Compound, Space group, System, Method, Remark, Result
BaCaIrGa intermetallic, #160, "(11-20) surface, t_film = 6.5 Å", r²SCAN+D3(BJ)-ATM+SOC, -, work function φ 2.68 eV
HfGe, Cmcm, "(001) surface, 9.6 Å film", HSE06, -, work function φ 3.54 eV
Cs2Cu2SSe, #38, "Cu_S^0, 36 atoms/cell", r²SCAN+rVV10, -, total spin moment per cell 1 Bohr magnetons; maximum spin magnetic moment on a single atom 0.115 Bohr magnetons
Cs2MoOCl5, #107, "(1 0 0) surface, t_film = 14.3 Å", r²SCAN+D3(BJ), doubtful: it includes the strain energy of another functional's geometry, surface energy γ 0.17 J/m^2
ScTiGe4 (scandium titanium germanide), #38, "(0 1 0) surface, t_film = 9.3 Å", r²SCAN, -, electronic DOS in a window of about ±0.2 eV centered on the Fermi energy 0.588 states/eV per atom
YIn3N4, Pm-3m, "C substituting for N (next to 6 In), 25% C", r²SCAN, -, a-axis lattice constant 4.766 Å; mean distance between the dopant and its 6 nearest neighbours 2.383 Å; ΔV_atom/V_atom 2.125 %
Pt3Sn4 intermetallic, #12, "(0 0 1) surface, t_film = 16.2 Å", mBEEF, -, electronic DOS in a window of about ±0.2 eV centered on the Fermi energy 0.436 states/eV per atom
KInS (potassium indium sulfide), #63, "(0 0 1) surface, t_film = 12.0 Å", r²SCAN+rVV10, -, calculated E_g 1.02 eV
Co3PtAl4 intermetallic, #123, "Zn_Al, on 1 of 16 sublattice sites", HSE06, -, energy of substitution 1.08 eV
BaPb2 intermetallic, #62, -, PET-MAD-S 1.6 (machine-learned potential), -, cell volume per atom 38.4 Å3/atom
CaTi2O4 (calcium titanium oxide), #63, "Sr_Ca, on 1 of 6 sublattice sites", r²SCAN, -, a-axis lattice constant 3.093 Å; b-axis length 9.715 Å; cell parameter along the c axis 10.06 Å; mean distance between the dopant and its 6 nearest neighbours 2.439 Å; ΔV_atom/V_atom 1.081 %
KMg3CdP3 (potassium magnesium cadmium phosphide), #25, -, LDA, -, cell volume per atom 22.3 Å3/atom
dimolybdenum carbide (Mo2C), #58, "(0 1 0) surface, t_film = 5.2 Å", PBEsol, -, surface energy γ 3.36 J/m^2
Ag2In3 intermetallic, #12, "(1 0 0) surface, t_film = 9.0 Å", HSEsol, -, work function φ 4.29 eV
SnGeSi4, #119, -, HSE06, -, formation energy from the elements 0.09 eV/atom
WMoCr, P3m1, "(11-20) surface, 4.3 Å film", PBEsol, -, work function φ 4.65 eV
Hf4MnFe3 intermetallic, #123, -, r²SCAN, -, formation energy from the elements -0.09 eV/atom
Pt2Ni, I4/mmm, "(100) surface, 4.1 Å film", HSE06, -, calculated E_g 0.00 eV
Ag5Al2 intermetallic, #166, "(0001) surface, t_film = 15.8 Å", PBEsol, -, electronic DOS in a window of about ±0.2 eV centered on the Fermi energy 0.289 states/eV per atom
Ca5Al4 intermetallic, #12, "Va_Al^0 (next to 1 Al), supercell of 36 atoms, under aluminum-rich conditions", HSE06, doubtful: it includes the strain energy of another functional's geometry, energy of formation 0.73 eV
Cd2ZnS2Te, #8, "(0 1 0) surface, t_film = 4.1 Å", r²SCAN+SOC, -, EA 3.35 eV
YScInN3 (yttrium scandium indium nitride), #10, "In_Y^0, 24-site supercell, all Δμ = 0 relative to the elemental phases", PBEsol, -, energy of formation 3.98 eV
InAlTe3 (indium aluminum telluride), #14, -, r²SCAN, -, smallest interatomic separation 2.611 Å
Fe2PtNi intermetallic, #139, -, r²SCAN+rVV10, -, electronic DOS in a window of about ±0.2 eV centered on the Fermi energy 0.602 states/eV per atom; mean Fermi velocity ⟨v_F⟩ 4.973 10⁵ m/s; spin polarization near the Fermi level -55.01 %; maximum spin magnetic moment on a single atom 3.114 Bohr magnetons